First-principles data

RPBE//rev-vdW-DF2 predicts that the surface reaction H2_ads + I_ads → HI_ads + H_ads on Mo(321) (remark: not checked against measurements) has a reaction energy at infinite separation of the adsorbed species of 1.36 eV.

rev-vdW-DF2 gives the O-transfer step from adsorbed RuO(CH2CHCHCH2) to the Ru(0001) surface, RuO(CH2CHCHCH2)* → Ru(CH2CHCHCH2)* + O* (remark: this method puts whole depositions too far uphill) a reaction energy at infinite separation of the adsorbed species of -0.23 eV.

ωB97M-V//r2SCAN+rVV10 predicts that the etch step (*NH)(*O)2SiF + H(g) → (*O)2SiHF + *NH• (H• breaking the Si-N back bond, from the Si side; NH in place of one of the site's O neighbours) on α-cristobalite SiO2(101) with 4.9 single silanols per nm² (1.63 nm² cell) (remark: not checked against measurements; the product is barely a minimum) has a reaction energy with the separated reactants as the zero of energy of 1.68 eV.

r2SCAN+rVV10//rev-vdW-DF2 gives the reaction CH4* → CH3* + H* on Al/Ni-terminated NiAl(110) precovered with 5.3 CH3 per nm² (in-plane cell area 0.94 nm²) (remark: not checked against measurements) a reaction energy at infinite separation of the adsorbed species of 0.29 eV.

r2SCAN+rVV10//rev-vdW-DF2 predicts that the H-transfer step from adsorbed CHOH to the Rh(211) surface, CHOH* → HCO* + H* (remark: not checked against measurements; the slab's lower magnetic state isn't used) has a reaction energy at infinite separation of the adsorbed species of -0.52 eV.

rev-vdW-DF2 predicts that the reaction CH3CC* → CH2CC* + H* on Si-terminated hexagonal MoSi2(10-11) (remark: not checked against measurements) has a reaction energy at infinite separation of the adsorbed species of 0.68 eV.

r2SCAN+rVV10//rev-vdW-DF2 gives the dissociation of adsorbed IrCl into adsorbed Ir and Cl on Ir(111) (remark: this method puts whole depositions too far uphill) a reaction energy at infinite separation of the adsorbed species of 0.85 eV.

rev-vdW-DF2//r2SCAN+rVV10 gives the reaction Ru(tmm)(CO)3 → Ru(tmm)(CO)2* + CO* (Ru(tmm)(CO)3 = tricarbonyl(trimethylenemethane)ruthenium) at a full inhibitor layer of pivalic acid (bound by tBuCOOH → C5H9O2* + ½ H2; 3.4 per nm²), less one molecule per cell, on bare Cu(111) (1.48 nm² cell) (remark: not checked against measurements; the inhibitors move aside, over an unknown barrier) a reaction energy with the products still adsorbed, referenced to the separated reactants of -0.56 eV.

RPBE//rev-vdW-DF2 predicts that N(CH3)2(a) → CH3NCH2(a) + H(a) on the Al-terminated (001) face of θ-CuAl2 (remark: not checked against measurements) has a reaction energy at infinite separation of the adsorbed species of -0.16 eV.

r2SCAN+rVV10 gives the reaction HfCl4 → HfCl3* + Cl* (opening one of the surface's Si-Si bonds) on Si(100)-2×1:Cl, with a single Cl on every dimer atom (A = 1.18 nm² per cell) (remark: not checked against measurements) a reaction energy with the products still adsorbed, referenced to the separated reactants of 1.88 eV.